First-principles data

formula & system & method & remark & ¹¹⁵In quadrupolar coupling constant C_Q [MHz] \\
\hline
amorphous oxide of In and Zn in the atomic ratio 1:1 & In atom (bonded to 5 O; 2.82 Å from the defect) at interstitial H (charge -1; as a hydroxyl; nearest metals Zn at 2.3 Å, In at 2.5 Å, In at 2.6 Å, In at 2.8 Å and In at 2.8 Å) & HSE06 on r2SCAN geometries & such values missed their lab check, which had only other elements; a learned potential made the glass; metals trap two of the electrons, and in HSE06 such forms are almost never as stable as charge +1; includes a lasting rearrangement of the glass & 260 \\